formula; symmetry; case; theory; remark; result
pristine amorphous Al2O3; -; "etch step *OH + *OH → *O + H2O(g) (H2O forming from OH and a neighbouring OH; once the site has reacted with 2 HF), at a site with one O that starts bonded to H at 0.97, Al at 1.86 and Al at 1.87 Å, whose 0.97 Å bond breaks, 1.11 nm² cell"; r2SCAN+rVV10; "one patch of a glass that a learned potential made; the initial surface may have a lower form"; theoretical E_g of the thin slab before reaction, surface states included 4.44 eV
ordered Hf0.5Zr0.5O2; Pc, No. 7; pair made of a Sr substitutional on Hf and a Sr substitutional on Hf, polar orthorhombic phase, Hf and Zr in alternate (001) planes, charge -1, spin 1/2, about C1 symmetry, nucleus: Sr with 8 O at 2.22 to 2.70 Å, part of the defect, 2.28 Å from the atom with the most spin; DD-PBE0 on HSE06 geometries; this charge is never the stable one; spin-up minus spin-down electron count in the atom's Voronoi cell 0.025 electrons
amorphous In-Zn-O with In:Zn = 2:1; -; "O atom (bonded to 2 In and 1 Zn; 2.85 Å from the defect) at an O vacancy (charge +2; the missing O was bonded to 3 In and 1 Zn; nearest metals Zn at 2.1 Å, In at 2.4 Å, In at 2.5 Å, In at 3.0 Å and Zn at 3.7 Å)"; LAK on r2SCAN geometries; "such values missed their lab check; a learned potential made the glass; includes a lasting rearrangement of the glass"; ¹⁷O NMR quadrupolar coupling parameter C_Q 5.59 MHz
outward diffusion of O at the W(110) surface; -; the most weakly bound atom of an adsorbed layer of 10.5 O atoms/nm² (6 per cell), with the others left on the surface, from its most stable site up to 2.15 Å deep to that on the surface; RPBE on rescaled rev-vdW-DF2 geometries; "not checked against measurements; the saddle leads to a state with another adatom moved; not the effective barrier, as the route passes a lower minimum that would trap the atom"; energy of the saddle point relative to the starting site, without zero-point energy -0.03 eV
2H-AlN; -; pair made of an Al vacancy and a Ga substitutional on Al, charge 0, spin 3/2, about Cs symmetry, nucleus: Al with 4 N at 1.87 to 1.89 Å, 1.88 Å from the atom with the most spin, mean of 2 alike; PBEsol on HSE06 geometries; -; "²⁷Al C_Q 2.75 MHz; spin-up minus spin-down electron count in the atom's Voronoi cell 0.005 electrons"
a 6-atom Sb cluster on Ir(111); -; lowest flat-lying form; r2SCAN+rVV10; the program warned about an electronic state; "d_min(Sb-Sb) in the cluster 3.08 angstrom; nearest-neighbor distance to a surface Ir atom 2.53 angstrom; Bader net charge on the supported cluster (positive = electron-deficient) 2.87 e; m_s of the cluster (Hirshfeld, net) 0.0 μB; binding energy of the cluster to the surface, relative to the free cluster in the same frozen geometry (positive if bound) 20.86 eV"
Ga-P bond oxidation in an aqueous medium with Cl2 as the oxidizing agent (GaP represented by a Ga(OH)2(H2O)-PH2 cluster); -; reactants plus 3 explicit H2O, etchant conc. 1 M, multistep oxidative route; ωB97M-V/SMD//B3LYP-D4; "this method missed its lab check; includes the metal's uptake of water; the metal may hold too few waters"; "electronic energy of the intermediate relative to the separated reactants (with the bond whole and no new group other than water on the metal after the oxidant has split) -309.6 kJ/mol; electronic energy of TS2 (Ga-P bond cleavage) relative to the separated reactants -305.3 kJ mol⁻¹"
clean Ru(0001) surface; -; "band of the antisymmetric deformation of CH3 bonded to Ru and Si (mixed with the antisymmetric deformation of CH3 bonded to Si; the higher in wavenumber of 2 such; 2 modes per cell) at the reacting site before the step Cl* + SiMe3* → SiMe3Cl (earlier: SiMe3Cl dissociates at its bond to Cl), cell covering 1.0 square nanometres"; r2SCAN+rVV10; not checked against measurements; I_IR per cell (E ⊥ surface) 0.1 km/mol
3C-SiC; -; pair made of an interstitial H atom and a B substitutional on Si, 3C polytype, charge 0, C3v symmetry, local vibrational mode: the highest of 2, mainly a stretch of C-H; DFT-r2SCAN; -; "change in harmonic wavenumber upon deuteration at the defect's H site -836.3 cm⁻¹; ν(H)/ν(D) (harmonic, H → D at the defect) 1.371; ¹²C→¹³C isotope shift of the harmonic frequency for one C atom 1.09 Å from the defect's H -7.1 cm⁻¹"
monoclinic HfO2; -; pair made of a S substitutional on O and a N substitutional on O, charge 0, spin 1/2, on the O site with 4 Hf at a mean 2.20 Å and the O site with 3 Hf at a mean 2.08 Å, about C1 symmetry, nucleus: N with 4 Hf at 2.14 to 2.33 Å, part of the defect and with the most spin; r2SCAN on HSE06 geometries; this charge is never the stable one; "¹⁴N quadrupole coupling constant e²qQ/h 3.59 MHz; spin-up minus spin-down electron count in the atom's Voronoi cell 0.435 electrons"
hexagonal La2O3; P-3m1; Zr on La's site next to a vacancy of O, in its lowest form at each charge; DFT-HSE06; "the supercell may bias an open shell's anisotropy; its two charges lie on unlike sites or axes; a charge isn't stable at this strain; not checked against measurements"; ε(+2/+1) − E_VBM at +2% biaxial (001) strain 3.898 eV
a single Co adatom on two layers of pseudomorphic Rh on Cu(111); -; -; r2SCAN+rVV10; "not checked against measurements; probably depends on the cell's size; the slab's magnetism may be an artefact; the added element's arrangement is assumed"; "hopping diffusion barrier E_hop along the lowest-barrier direction 0.181 eV; second-lowest directional hopping barrier for surface diffusion 0.557 eV; activation energy for adatom exchange with a surface atom 0.695 eV"
bare (010) face of beta-Ga2O3; -; "N atom (in C2H6N; bonded to 2 C, and to 2 Ga of the surface) of the adsorbed product of the step Hf(NMe2)4 → Hf(NMe2)3* + NMe2*, adsorption density 0.73 nm⁻²"; r2SCAN ΔSCF on r2SCAN+rVV10 geometries; "not checked against measurements; the surface is metastable, as it has a lower form; the product may have lower forms"; "core-level shift (CLS) of N 1s referenced to the N atom with 2 C and one Hf as nearest neighbors in an isolated Hf(NMe2)4 molecule 1.89 eV; initial-state term of ΔE_B(N 1s), referenced to N coordinated to 2 C and Hf in the free Hf(NMe₂)₄ molecule 3.06 eV; N 1s binding-energy shift due to final-state effects, relative to nitrogen bonded to 2 C and Hf in gaseous tetrakis(dimethylamido)hafnium -1.17 eV"
low-density amorphous InGaZnO4 (4.75 g/cm³); -; "Ga atom (neighbours O at 1.86, 1.89 and 1.90 Å; H at 1.57 Å; nearest metal In at 3.00 Å; 1.57 Å from the defect) at an O vacancy holding one H (charge -1; as H on metal; the missing O was bonded to 2 In, 1 Ga and 1 Zn; nearest metals In at 1.7 Å, Ga at 2.0 Å, In at 2.4 Å, Zn at 2.7 Å and Zn at 3.4 Å)"; DFT-r2SCAN; "such values missed their lab check; a learned potential made the glass; it may ionize in a larger cell; metals trap two of the electrons, and in HSE06 such forms are almost never as stable as charge +1"; "gallium-71 quadrupolar coupling C_Q -16.1 MHz; quadrupolar asymmetry parameter η_Q 0.59"
amorphous In-Zn-O with In:Zn = 1:1; -; "In atom (bonded to 5 O; 3.75 Å from the defect) at an O vacancy (charge 0; the missing O was bonded to 1 In and 3 Zn; nearest metals In at 1.5 Å, Zn at 1.9 Å, Zn at 2.2 Å, Zn at 2.9 Å and Zn at 3.3 Å)"; DFT-r2SCAN; "such values missed their lab check, which had only other elements; a learned potential made the glass"; "indium-115 quadrupolar coupling C_Q -110 MHz; quadrupolar asymmetry parameter η_Q 0.38"
α-cristobalite SiO2(101) surface with 4.9 single silanol groups per nm²; -; band of the Si-O stretch of OH bonded to Mg and Si (one mode per cell) at the reacting site after the step O-SiMe3* + MgCp2 → O-Mg(C5H5)* + Si(C5H5)Me3 (earlier: SiMe3(NMe2) binds at O-H and loses NMe2 as HNMe2), cell covering 1.6 square nanometres; rev-vdW-DF2; the product may have lower forms; mean bond length ⟨r⟩ of the stretching bonds 1.681 angstrom
CuAu-ordered Ga0.5Al0.5As; -; Nb substitutional on Al, atomically ordered alloy; DFT-HSE06; a charge may not be stable; highest stable charge state 2 e
gaseous SCl2; -; name: sulfur dichloride; binary-encounter-Bethe (BEB) theory on G0W0 levels//ωB97X-D3(BJ); this method missed its lab check; maximum total electron-impact ionization cross section 10.4 Å²
reactant complex of the gas-phase abstraction Cu(Me-amd) + NH2 → Cu(CH3NC(CH3)NCH2) + NH3; -; "doublet; Me-amd: N,N'-dimethylacetamidinate"; PW6B95-D3(BJ)//ωB97X-D3(BJ); not checked against measurements; enthalpy relative to the separated reactants at 298 K -235.3 kJ mol⁻¹
interstitial N2 in amorphous In-Ga-O (In:Ga = 1:2); -; void-adjacent site average; DD-PBE0 + transition-state theory with r2SCAN prefactors; "a learned potential made the glass; not checked against measurements; a lower hop is often missed; one hop doesn't show how mobile it is"; "decimal logarithm of the lowest-barrier N2 hopping rate per second at 100 °C, charge 0 -10.5; decimal logarithm of the lowest-barrier N2 hopping rate per second at 250 °C, charge 0 -3.8; decimal logarithm of the lowest-barrier N2 hopping rate per second at 400 °C, charge 0 -0.1"
bare GaAs(110); -; P atom (bonded to 3 H, and to Ga of the surface) of intact adsorbed PH3, coverage 0.74 per nm²; HSE06 ΔSCF on r2SCAN+rVV10 geometries; its lab check passed, but had no case like this; binding energy E_b of the phosphorus 2p3/2 level with respect to the vacuum level of the surface without adsorbates (calibrated to one measured line) 136.43 eV
amorphous In-Ga-Zn oxide (In:Ga:Zn = 1:1:2); -; O atom (bonded to 1 In, 1 Ga and 1 Zn at 1.82 to 2.10 Å), defect-free, quenched sample 7; DFT-r2SCAN; "such values missed their lab check; a learned potential made the glass"; "¹⁷O NMR quadrupolar coupling parameter C_Q 4.42 MHz; quadrupolar asymmetry parameter η_Q 0.20"
WSi2; I4/mmm, No. 139; He bound to the Si vacancy; r2SCAN+rVV10 on rescaled r2SCAN geometries; not checked against measurements; "log10 of the vacancy-to-host-atom ratio at which half of the helium is trapped at 100 °C -52.9; log10 of the vacancy-to-host-atom ratio at which half of the helium is trapped at 400 °C -29.6; log10 of the vacancy-to-host-atom ratio at which half of the helium is trapped at 800 °C -18.8"
alpha-quartz GeO2; P3121; vacancy of Ge next to interstitial H, charge -3, atom: O with 1 Ge at 1.69 Å, 1.5 Å from the defect; r2SCAN ΔSCF; such values missed their lab check; screening contribution to the O 1s binding-energy shift with respect to the pristine crystal -0.23 eV